Simulation summary

TiNb3 (P4/mmm) was studied in MACE-MPA-0 (machine-learned potential), where its elastic constant C44 equals 3.21 GPa and its Poisson's ratio (Hill average) equals 0.468.

A neutral missing Hf atom in HfFe4Pd (#216) (calculated in a cell of 24 atoms) was studied in r2SCAN+rVV10, where its density of states within about 0.4 eV of the Fermi level equals 0.674 states/eV per atom, its spin polarisation near the Fermi level equals -59.58 %, its net spin moment of the cell equals 41.53 μB and its largest spin moment on one atom equals 2.781 μB.

Within DFT-PBEsol, a neutral As-on-Ca antisite in CaScAsO (#51) (calculated in a cell of 32 atoms) is found to have a density of states within about 0.4 eV of the Fermi level of 0.105 states/eV per atom.

InAlPAs (#17) was studied in hybrid DFT (HSE06), where its volume equals 24 Å³ per atom.

Within r2SCAN+D3(BJ), an As-for-Se substitution (site 4 of 7) in Hf2Zr3Se7Te3 (#1) (1 in every 14 substituted) is found to have a density of states within about 0.4 eV of the Fermi level of 0.155 states/eV per atom.

Within DFT-PBEsol, a neutral Zn-on-S antisite in Zn4SSe2Te (#82) (supercell size: 32 atoms, reference: pure elements) is found to have a defect formation energy of 4.3 eV.

The (010) surface of V2IrTe6 (C2/m) (4.0 Å film) was studied in hybrid DFT (HSE06), where its net moment equals 0.2 μB per atom.

A neutral missing N atom (site 1 of 8) in In3Al5N8 (#8) (calculated in a cell of 48 atoms) was studied in DFT (r2SCAN), where its mean outward shift of the defect site's first shell of neighbours equals -0.017 Å and its largest shift of a host atom equals 0.258 Å.

The (1 0 1) face of TaSn2 (#140) (4.3 Å thick layer) was studied in r2SCAN+SOC (remark: doubtful: the cells may differ in a second way, such as a distortion that only some of them made, so their differences needn't come from the stated change), where its work function equals 4.4 eV.

Within hybrid DFT (HSE06), BaPtZn3 (#36) is found to have a density of states within about 0.2 eV of the Fermi level of 0.451 states/eV per atom.

A Cl-for-Se substitution (site 5 of 6) in Rb2ZnP2Se6 (#2) (1 in every 24 substituted) was studied in HISS, where its calculated widest gap near the Fermi level equals 1.535 eV, its calculated gap between filled and empty levels equals 1.514 eV, its net spin moment of the cell equals 1 μB and its largest spin moment on one atom equals 0.267 μB.

The (1 0 0) face of RhCoP (#129) (8.8 Å thick layer) was studied in hybrid DFT (HSE06), where its work function equals 4.9 eV.

The (11-20) face of IrNi2Sb6 (#162) (9.9 Å thick layer) was studied in DFT-PBEsol, where its surface energy equals 1.2 J/m².

MgHfSb (#129) was studied in PET-MAD-S 1.6 (machine-learned potential), where its lowest optical phonon at the zone centre (negative if imaginary) equals 90.08 cm⁻¹.

Within HSEsol, the (10-11) face of Ti2Se3 (#167) (7.8 Å thick layer) is found to have a calculated smallest direct gap of 0.634 eV.

In the lab, undoped CdSnO3 (ilmenite, R-3) shows a band gap of 3.07 eV. An Au-for-Sn substitution in ilmenite CdSnO3 (1 in every 8 substituted) was studied in DFT-PBEsol, where its calculated widest gap near the Fermi level equals 0.951 eV and its calculated gap between filled and empty levels equals 0.000 eV.

Within PET-MAD-S 1.6 (machine-learned potential), Ta3As (#82) (remark: without LO-TO splitting) is found to have a top optical phonon of 270 cm⁻¹.

Within DFT (r2SCAN), a Se-for-P substitution in Y2Rh5P2 (#123) (1 in every 8 substituted) is found to have a lattice constant a of 4.108 Å, a lattice constant c of 8.682 Å, a mean distance from the doped site to its 5 nearest neighbours of 2.518 Å and a change in volume per atom of 1.520 %.

Within DFT (r2SCAN), In6GaB3P4As6 (#5) is found to have a density of 5.183 g/cm³, a mean distance to the nearest neighbour of 2.358 Å, a lattice constant a of 5.511 Å, a lattice constant b of 28.80 Å, a lattice constant c of 5.510 Å and a β of the conventional cell of 90.45 °.

Within DFT-PBEsol, Ti3MnCo4 (#229) is found to have an energy of formation of -0.3 eV per atom.

Within HISS, the (110) surface of ZrAu2Ga (Fm-3m) (7.0 Å film) (remark: doubtful) is found to have a density of states within about 0.2 eV of the Fermi level of 0.438 states/eV per atom.

A Nb-for-Pt substitution (site 1 of 2) in SnPt3Se8 (#164) (1 in every 9 substituted) was studied in r2SCAN+D3(BJ), where its density of states within about 0.4 eV of the Fermi level equals 0.173 states/eV per atom.

The (10-10) face of AuRhO2 (#194) (5.3 Å thick layer) was studied in HISS+SOC, where its ionization potential equals 5.4 eV.

Within r2SCAN+SOC, the (001) surface of TiPd4 (I4/m) (3.8 Å film) is found to have a surface energy of 1.8 J/m².

Within DFT (r2SCAN), the (010) surface of BeCd2SeTe2 (Imm2) (8.5 Å film) is found to have a calculated smallest direct gap of 1.653 eV.

A N-for-O substitution (site 4 of 5) in Ta2TiO6 (#12) (N doping level: 8.33%) was studied in DFT (r2SCAN), where its lattice constant a equals 9.075 Å, its lattice constant b equals 6.746 Å, its lattice constant c equals 7.377 Å, its mean distance from the doped site to its 3 nearest neighbours equals 2.001 Å and its change in volume per atom equals -0.205 %.

A neutral missing In atom (next to 3 Bi and 9 In) in In5Bi (#155) (calculated in a cell of 24 atoms) was studied in hybrid DFT (HSE06), where its density of states within about 0.4 eV of the Fermi level equals 0.441 states/eV per atom.

Within DFT (r2SCAN), the (001) surface of Ta5Mo2 (C2/m) (14.3 Å film) is found to have a surface energy of 3.1 J/m².

Within DFT (r2SCAN), Cd3Zn2S2Te3 (#44) is found to have a hole mass (harmonic mean over directions) of 0.290 m_e.

The (0 0 1) face of Ge (#136) (10.0 Å slab, dangling bonds saturated with H) was studied in hybrid DFT (HSE06), where its electron affinity equals 3.4 eV.

Mn2Al3Ga3 (C222) was studied in DFT (r2SCAN), where its energy of formation equals -0.1 eV per atom.

Within DFT-PBEsol, Pt2AuZn6 (#12) is found to have a density of states within about 0.2 eV of the Fermi level of 0.252 states/eV per atom.